First-principles data

## elementary step SiH3F* → SiH2F* + H* on Si-terminated MoSi2(10-11) (hexagonal phase)
harmonic transition-state theory on r2SCAN+rVV10//rev-vdW-DF2 results
remark: the same calculation in rev-vdW-DF2 missed its lab check on barriers; the saddle is mainly another motion than the bond's breaking
log₁₀ of the forward rate constant kf (s⁻¹) at 200 °C: 9.4
log₁₀ of the forward rate constant kf (s⁻¹) at 300 °C: 9.8
log₁₀ of the forward rate constant kf (s⁻¹) at 400 °C: 10.0
log10 γ at 300 °C, γ = reaction probability per gas-surface collision: -2.9

## AlHF2(ads) → AlHF(ads) + F(ads) on CoAl(110) with mixed Al/Co termination
harmonic transition-state theory on optB88-vdW//rev-vdW-DF2 results
remark: the same calculation in rev-vdW-DF2 missed its lab check on barriers
log₁₀ of the forward rate constant kf (s⁻¹) at 200 °C: 5.4
log₁₀ of the forward rate constant kf (s⁻¹) at 300 °C: 6.8
log₁₀ of the forward rate constant kf (s⁻¹) at 400 °C: 7.7
log10(k_rev/s⁻¹) at 300 °C, per site at unit coverages: 12.1
log10 γ at 300 °C, γ = reaction probability per gas-surface collision: 0.0